{"formula": "Al5CoY", "sg": "P4/mmm", "xc": "PET-OMat-S (machine-learned potential)", "elastic modulus C44 [GPa]": 67.61, "Poisson's ratio νH in the Hill approximation": 0.187}
{"formula": "Nb2Ta2HfC5", "sg": "R-3m", "case": "Ti_{Ta} center, 1-in-8 replacement", "xc": "r2SCAN+D3(BJ)", "density of states within about 0.4 eV of the Fermi energy [states/eV per atom]": 0.280}
{"formula": "CrMgCs2H6", "sg": "P-3m1", "case": "neutral V_{Cs} center, simulation box of 30 atoms", "xc": "DFT-r2SCAN", "total spin magnetic moment of the cell [μ_B]": 6.999, "maximum site-projected spin moment [μ_B]": 2.383}
{"formula": "Ru3Ta2Si2", "sg": "R3m", "case": "neutral Si_{Ru} center (site 1 of 3), simulation box of 28 atoms", "xc": "DFT-r2SCAN", "remark": "doubtful: the moment doesn't fit the electron count, so bands are partly filled on this k-mesh", "calculated maximum gap around the Fermi energy [eV]": 0.467, "calculated electronic gap between occupied and empty levels [eV]": 0.000}
{"formula": "Ni4YSb2", "sg": "P42/mnm", "case": "neutral V_{Y} center, simulation box of 28 atoms", "xc": "DFT-r2SCAN", "density of states within about 0.4 eV of the Fermi energy [states/eV per atom]": 0.829}
{"formula": "Mo4WNb2", "sg": "Fmm2", "xc": "HISS", "calculated VBM–CBM gap [eV]": 0.00}
{"formula": "Sn2MnBa3O9", "sg": "P-3m1", "case": "Nb_{Sn} center, 1-in-4 replacement", "xc": "WC", "total spin magnetic moment of the cell [μ_B]": 7, "maximum site-projected spin moment [μ_B]": 3.105}
{"formula": "AgPt3Ca2Ge4", "sg": "P-4m2", "xc": "MGGAC", "density of states within about 0.4 eV of the Fermi energy [states/eV per atom]": 0.406}
{"formula": "Zn3Mg2Se5", "sg": "I-4m2", "xc": "r2SCAN+D3(BJ)-ATM", "remark": "doubtful: it includes the strain energy of another functional's geometry", "ΔEf [eV atom⁻¹]": -1.07}
{"formula": "Sc2AsSb", "sg": "P63/mmc", "xc": "DFT (LDA)", "remark": "doubtful", "density of states within about 0.4 eV of the Fermi energy [states/eV per atom]": 0.275}
{"formula": "InCu2Rh(100) surface", "sg": "I-4m2", "case": "5.8 Å thick film", "xc": "r2SCAN+SOC", "remark": "doubtful: it includes the strain energy of another functional's geometry", "surface formation energy [J/m²]": 1.52}
{"formula": "ZnCe2BaS5", "sg": "I4/mcm", "xc": "MS-PBEl", "maximum site-projected spin moment [μ_B]": 0.917}